{"compound": "Cs2SrPb2Se4", "space_group": "C2/m", "method": "HSE06", "V/N [Å3/atom]": 38}